Calculated properties

crystal  system  method  remark  result
a-InGaZnO (In:Ga:Zn = 2:1:2)  metal with a share of the trapped electrons at an O vacancy holding one H (charge -1; with two electrons trapped on metals)  LAK on r2SCAN geometries  such values missed their lab check; a learned potential made the glass; most sites may ionize in a larger cell; some sites include a lasting rearrangement of the glass; most sites are probably less stable than at charge +1  mean absolute ⁶⁷Zn quadrupolar coupling constant C_Q over 5 sites where that atom is Zn 25.8 MHz; lowest absolute value of C_Q(⁶⁷Zn) across 5 Zn-occupied sites 14.0 MHz; max abs(C_Q) of ⁶⁷Zn over 5 sites where the atom is Zn 36.2 MHz; site-to-site variation in the absolute ⁶⁷Zn quadrupole coupling constant C_Q (1σ, 5 zinc sites) 9.6 MHz
underdense amorphous InGaZnO4 of density 5.24 g/cm³  nearest metal to an H on metal at an O vacancy holding two H (charge 0)  HSE06 on r2SCAN geometries  such values missed their lab check; a learned potential made the glass; most sites include a lasting rearrangement of the glass  mean absolute ⁶⁷Zn quadrupolar coupling constant C_Q over 6 sites where that atom is Zn 25.4 MHz; lowest absolute value of C_Q(⁶⁷Zn) across 6 Zn-occupied sites 15.7 MHz; max abs(C_Q) of ⁶⁷Zn over 6 sites where the atom is Zn 35.0 MHz; site-to-site variation in the absolute ⁶⁷Zn quadrupole coupling constant C_Q (1σ, 6 zinc sites) 8.1 MHz